Simulation summary

hybrid DFT (HSE06) gives Mg2GeSiN4 (space group Pmn21) a calculated direct band gap of 4.00 eV.
hybrid DFT (HSE06) predicts that PtSi3P2 (space group P1) has a calculated direct band gap of 1.74 eV, a volumetric mass density of 5.57 g/cm3 and an E_hull (compound itself excluded from the hull) of -69 meV atom⁻¹.
hybrid DFT (HSE06) predicts that Sr2Ge (space group Fm-3m) has a calculated direct band gap of 0.76 eV and a calculated band gap with SOC of 0.75 eV.
hybrid DFT (HSE06) predicts that CuGdBaTe3 (space group Cmcm) has a calculated direct band gap of 1.49 eV.
hybrid DFT (HSE06) gives Ca2LaRuO6 (space group Pc) a calculated direct band gap of 2.87 eV.
hybrid DFT (HSE06) predicts that Al2BeSiN4 (space group I-42m) has a calculated direct band gap of 4.69 eV, a volumetric mass density of 3.26 g/cm3 and an E_hull (compound itself excluded from the hull) of 53 meV atom⁻¹.
hybrid DFT (HSE06) predicts that TiCd2O4 (space group P4322) has a calculated direct band gap of 3.40 eV.
hybrid DFT (HSE06) gives Al2BeS4 (space group I-42m) a calculated direct band gap of 4.00 eV.